First-principles data

crystal  symmetry  system  functional  remark  lowest optical phonon at the zone centre (negative if imaginary) [cm⁻¹]
Ba₂FeIr₄Ge₃  P-4m2, #115  -  PET-OMat-S (machine-learned potential)  -  57.78
V5MnFe4  P4/mmm  -  SevenNet-l3i5 (machine-learned potential)  -  34.79
InRhCo₂C  P4/mmm, #123  -  SevenNet-0 (machine-learned potential)  -  -77.46
C₁₀H₆N₂O₄  P-1, #2  under 1.5 GPa  PET-OMat-S+D3(BJ) (machine-learned potential)  -  59.50
Ba₂MoAgO₆  C2/m, #12  -  MACE-MPA-0 (machine-learned potential)  -  17.71
CoSn₂Si₂  C2/m, #12  -  MACE-MPA-0 (machine-learned potential)  -  38.53
BaHfTa₂O₈  P-3m1, #164  -  vdW-DF-C09  -  -50.18
Au₂CoSn  Fm-3m, #225  -  MACE-MPA-0 (machine-learned potential)  not the ground state  75.01